Simulation summary

formula  symmetry  method  calculated band gap [eV]
CsYGe₂Cl₈  P1̄  HSE  4.35
GeNTe  C2/m  HSE  0.76
NaAg₅Br₆  C2/m  HSE  2.36
Rb₂ReBr₅F  I4mm  HSE  2.74
Pd2RhSb  F-43m  HSE  0.00
Li₂AgPbCl₆  C2/c  r2SCAN+rVV10  0.52
Ba₂CaBi₂CuF₁₄  C2/c  r²SCAN  1.82
Rb2SeBr2Cl4  I4/mmm  HSE  2.58